At the r²SCAN level, the (21-30) surface of Ni6GeSb (P-6m2) (no spin) shows a surface energy γ of 1.61 J/m2.
At the HSEsol level, LiZnP (lithium zinc phosphide) (F$\bar{4}$3m) shows a magnetization M of 0.00 μB per atom.
At the Boltzmann equation in r2SCAN level, Ho$_2$C$_2$Te (C2/c) (remark: without scattering by electrons; metallic, and in good metals electrons carry most of the heat; the lattice part leaves out scattering by electrons, so may be too high) shows a κ$_{ph}$ anisotropy ratio (max/min, 300 K, r2SCAN-BTE) of 1.49, a smallest principal value of the lattice thermal conductivity tensor at 300 K from the Boltzmann transport equation with r²SCAN of 1.85 W m⁻¹ K⁻¹, a lattice thermal conductivity (κ$_{xx}$ + κ$_{yy}$ + κ$_{zz}$)/3 at 300 K (r2SCAN, BTE) of 2.23 W m⁻¹ K⁻¹ and an isotropically averaged lattice contribution to the thermal conductivity for a crystallite size of 20 nm at 300 K (DFT, r2SCAN) of 1.32 W m⁻¹ K⁻¹.
According to r2SCAN+D4, β-GeSe$_2$ (P2$_1$/c) has a bulk modulus B of 13 GPa.
According to r²SCAN, Sc$_5$Ti$_3$N$_8$ (scandium titanium nitride) (R$\bar{3}$m) has a clean-limit London penetration depth (r2SCAN, with any spin-orbit correction) of 44 nm, a ξ$_0$ (clean limit, r2SCAN + any SOC correction) of 1165 nm, a λ⟨ω²⟩ (r2SCAN, with any SOC correction) of 932 meV² and a r2SCAN logarithmically averaged phonon energy ħω_log, with the spin-orbit coupling correction if any of 42.2 meV.
At the r2SCAN+rVV10 level, AcIn$_4$ intermetallic (Imma) shows a magnetization M of 0.00 μB per atom.
At the Boltzmann transport at a constant relaxation time (r2SCAN's bands fitted to HSE06's, with spin-orbit coupling) level, 2H-SnS$_2$ (temperature: 600, bands: hse06, doping: 19) shows a CRTA Seebeck coefficient α at 600 K for 10¹⁹ cm⁻³ electron doping of -439 uV/K, an electron inertial (conductivity) effective mass at 600 K for n = 10¹⁹ cm⁻³ of 0.43 m_e, a Fermi surface complexity factor at an electron concentration of 10¹⁹ cm⁻³ and 600 K of 6.6, a (S²σ)_max for electron doping (CRTA, τ = 10 fs, T = 600 K) of 50.4 μW/(cm K²), an n-type PF_max (best axis, 600 K, τ = 10 fs) of 69.0 μW/(cm K²) and an n-type power factor anisotropy at 600 K (best-axis peak over worst-axis value at the same doping) of 5.1.
According to r2SCAN's bands fitted to HSE06's (with spin-orbit coupling), Ag2ZnGeTe4 (I-4) (temperature: 600, bands: hse06, doping: 20) has a signed HSE06+SOC energy gap of the underlying bands (negative = overlap) of 0.68 eV.
At the r²SCAN level, antiperovskite La$_3$PbC shows an average volume per atom of 28.8 Å^3/atom.
According to r²SCAN, La2Pt4AlSi3 (P-4m2) has a bulk modulus B of 148 GPa.
According to r2SCAN+U, SrZnMn(PO$_4$)$_2$ (P$\bar{1}$) has an average volume per atom of 12.2 Å^3/atom.
At the r2SCAN+rVV10 level, Ta$_4$W intermetallic (I4/m) shows a hyperbolic bandwidth of 0.00 eV, a CIELAB chroma of 1, a L* value of 74, an a* (CIE 1976 L*a*b*) of 1, a b* (yellowness/blueness) of 0.0 and a smallest eigenvalue of the plasma frequency tensor of 6.16 eV.